Relaxed structures from a DFT study of AlH2(EtCp) adsorbed on Al/Ru-terminated RuAl(110)

They can include metastable forms and reference structures, such as a clean host or a free molecule. Learned potentials proposed many of the starting structures, and made any amorphous part.

A slab (Al33C7H11Ru32), relaxed in rev-vdW-DF2 with the first 32 atoms held:
83
Lattice="10.3674 0 0 -3.4558 9.7744 0 0 0 25" pbc="T T F"
Ru 0.864 1.222 6
Al 3.456 1.222 6
Ru 6.048 1.222 6
Al 8.639 1.222 6
Al 0 3.665 6
Ru 2.592 3.665 6
Al 5.184 3.665 6
Ru 7.776 3.665 6
Ru -0.864 6.109 6
Al 1.728 6.109 6
Ru 4.32 6.109 6
Al 6.912 6.109 6
Al -1.728 8.553 6
Ru 0.864 8.553 6
Al 3.456 8.553 6
Ru 6.048 8.553 6
Al 0 0 8.116
Ru 2.592 0 8.116
Al 5.184 0 8.116
Ru 7.776 0 8.116
Ru -0.864 2.444 8.116
Al 1.728 2.444 8.116
Ru 4.32 2.444 8.116
Al 6.912 2.444 8.116
Al -1.728 4.887 8.116
Ru 0.864 4.887 8.116
Al 3.456 4.887 8.116
Ru 6.048 4.887 8.116
Ru -2.592 7.331 8.116
Al 0 7.331 8.116
Ru 2.592 7.331 8.116
Al 5.184 7.331 8.116
Ru 0.874 1.21 10.225
Al 3.465 1.237 10.206
Ru 6.049 1.22 10.224
Al 8.639 1.232 10.216
Al 0.003 3.654 10.213
Ru 2.593 3.668 10.219
Al 5.197 3.67 10.239
Ru 7.773 3.668 10.207
Ru -0.857 6.106 10.209
Al 1.722 6.114 10.206
Ru 4.31 6.099 10.183
Al -1.736 8.522 10.216
Ru 0.858 8.561 10.225
Ru 6.051 8.573 10.187
Al 6.927 6.104 10.287
Al 3.443 8.561 10.253
Al 5.239 7.293 12.129
Ru 2.574 0.003 12.266
Al 5.182 0.004 12.339
Ru -0.84 2.433 12.296
Ru 4.313 2.449 12.324
Al 6.91 2.465 12.322
Al -1.707 4.874 12.272
Ru 0.884 4.874 12.284
Al 3.502 4.922 12.344
Al -0.025 7.334 12.335
Ru 7.795 0.052 12.425
Al 1.737 2.442 12.355
Ru 2.538 7.289 12.413
Al 6.888 9.723 12.375
Ru 6.052 4.897 12.487
Ru 7.77 7.328 12.494
H 8.24 0.103 14.068
H 2.56 6.914 14.075
Al 3.985 8.152 14.188
H 4.375 2.809 14.426
C 6.913 5.18 14.533
C 7.763 6.395 14.517
C 6.912 7.54 14.626
C 5.54 5.551 14.708
H 7.317 4.234 14.904
H -1.586 6.367 14.912
C 5.504 7.066 15.002
H 7.277 8.474 15.059
H 3.518 5.017 15.248
C 4.666 3.199 15.438
C 4.551 4.715 15.502
H 5.684 2.838 15.641
H 5.442 7.157 16.11
H 3.977 2.725 16.153
H 4.682 5.014 16.564

A slab (Al33C7H11Ru32), relaxed in rev-vdW-DF2 with the first 32 atoms held:
83
Lattice="10.3674 0 0 -3.4558 9.7744 0 0 0 25" pbc="T T F"
Ru 0.864 1.222 6
Al 3.456 1.222 6
Ru 6.048 1.222 6
Al 8.639 1.222 6
Al 0 3.665 6
Ru 2.592 3.665 6
Al 5.184 3.665 6
Ru 7.776 3.665 6
Ru -0.864 6.109 6
Al 1.728 6.109 6
Ru 4.32 6.109 6
Al 6.912 6.109 6
Al -1.728 8.553 6
Ru 0.864 8.553 6
Al 3.456 8.553 6
Ru 6.048 8.553 6
Al 0 0 8.116
Ru 2.592 0 8.116
Al 5.184 0 8.116
Ru 7.776 0 8.116
Ru -0.864 2.444 8.116
Al 1.728 2.444 8.116
Ru 4.32 2.444 8.116
Al 6.912 2.444 8.116
Al -1.728 4.887 8.116
Ru 0.864 4.887 8.116
Al 3.456 4.887 8.116
Ru 6.048 4.887 8.116
Ru -2.592 7.331 8.116
Al 0 7.331 8.116
Ru 2.592 7.331 8.116
Al 5.184 7.331 8.116
Ru 0.848 1.21 10.188
Ru 6.05 1.222 10.212
Al 8.631 1.222 10.21
Al 5.18 3.643 10.222
Ru 2.598 3.684 10.188
Ru 7.775 3.668 10.223
Ru -0.866 6.108 10.224
Al 1.725 6.117 10.21
Ru 4.322 6.103 10.223
Al 6.91 6.11 10.192
Al 3.461 8.548 10.214
Al -1.709 8.563 10.222
Ru 0.865 8.55 10.212
Ru 6.054 8.552 10.223
Al 3.468 1.213 10.286
Al -0.01 3.672 10.253
Al 1.785 2.403 12.129
Al 6.885 2.452 12.339
Al -1.721 4.881 12.337
Ru 6.046 4.905 12.279
Ru 2.608 7.319 12.292
Ru 7.758 7.325 12.279
Al -0.016 7.352 12.339
Al 1.743 9.763 12.277
Ru 4.337 9.763 12.291
Al 0.044 0.026 12.373
Ru 9.453 2.398 12.416
Al 3.445 4.837 12.373
Ru 0.89 4.949 12.416
Al 5.183 7.332 12.356
Ru 2.59 0.004 12.487
Ru 4.314 2.445 12.488
H 9.517 1.986 14.069
H 1.316 5.018 14.064
Al 0.542 3.279 14.176
C 3.465 0.307 14.516
C 4.32 1.522 14.517
C 2.098 0.721 14.63
C 3.467 2.668 14.63
H 5.337 1.49 14.915
H 0.384 9.134 14.912
C 2.058 2.204 15.02
H 1.349 0.055 15.066
H 3.84 3.599 15.065
C 1.876 2.329 16.569
H 0.869 1.948 16.826
H 1.875 3.404 16.83
H 2.918 0.531 17.266
H 3.923 1.996 17.275
C 2.908 1.614 17.45
H 2.669 1.771 18.513
